When an O atom (bonded to 1 In, 2 Ga and 1 Zn; 3.27 Å from the defect) at interstitial H (charge -1; as H on metal; nearest metals Ga at 1.5 Å, Zn at 2.7 Å, Ga at 2.8 Å, Ga at 3.0 Å and In at 3.0 Å) in InGaZnO4 (amorphous, low density, 5.24 g/cm³) is calculated with HSE06 on r2SCAN geometries (remark: such values missed their lab check; a learned potential made the glass; usually not the lowest form at this charge), the ¹⁷O C_Q is 4.87 MHz. When an O atom (bonded to 2 In and 2 Zn; 3.11 Å from the defect) at an O vacancy (charge +2; the missing O was bonded to 4 Zn; nearest metals Zn at 1.9 Å, Zn at 2.3 Å, Zn at 2.3 Å, Zn at 2.6 Å and Zn at 3.1 Å) in amorphous In-Zn-O with In:Zn = 1:5 is calculated with LAK on r2SCAN geometries (remark: such values missed their lab check; a learned potential made the glass; the sign means little, as η is near 1), the ¹⁷O C_Q is -2.55 MHz. When an O atom (bonded to 4 In; 3.23 Å from the defect) at interstitial H (charge -1; as a hydroxyl; nearest metals In at 2.4 Å, Zn at 2.5 Å, In at 2.5 Å, In at 2.8 Å and In at 2.9 Å) in amorphous phase of In-Ga-Zn-O with 4:1:1 cation stoichiometry is calculated with r2SCAN (remark: such values missed their lab check; a learned potential made the glass; metals trap two of the electrons, and in HSE06 such forms are almost never as stable as charge +1; includes a lasting rearrangement of the glass), the ¹⁷O C_Q is 1.11 MHz and the electric field gradient asymmetry parameter is 0.85. When an O atom (bonded to 2 In, 1 Ga and 1 Zn; 3.54 Å from the defect) at an O vacancy holding one H (charge -1; as H on metal; the missing O was bonded to 1 In and 3 Zn; nearest metals Ga at 1.5 Å, In at 1.8 Å, Zn at 2.5 Å, Zn at 2.6 Å and Zn at 3.3 Å) in amorphous phase of In-Ga-Zn-O with 1:1:4 cation stoichiometry is calculated with LAK on r2SCAN geometries (remark: such values missed their lab check; a learned potential made the glass; metals trap two of the electrons, and in HSE06 such forms are almost never as stable as charge +1), the ¹⁷O C_Q is 2.63 MHz. When an O atom (bonded to 3 In and 1 Ga; 3.62 Å from the defect) at an O vacancy holding one H (charge -1; as H on metal; the missing O was bonded to 2 In and 1 Ga; nearest metals Ga at 1.5 Å, In at 1.7 Å, In at 2.3 Å, Ga at 3.8 Å and In at 3.9 Å) in amorphous phase of In-Ga-Zn-O with 2:1:1 cation stoichiometry is calculated with r2SCAN (remark: such values missed their lab check; a learned potential made the glass; metals trap two of the electrons, and in HSE06 such forms are almost never as stable as charge +1), the ¹⁷O C_Q is 2.92 MHz and the electric field gradient asymmetry parameter is 0.76. We ran HSE06 on r2SCAN geometries on an O atom (bonded to 3 In and 1 Ga at 1.83 to 2.45 Å) in amorphous In-Ga-O with In:Ga = 2:1 (melt-quench model no. 1, without defects) (remark: such values missed their lab check; a learned potential made the glass) and found that its ¹⁷O C_Q is 3.12 MHz.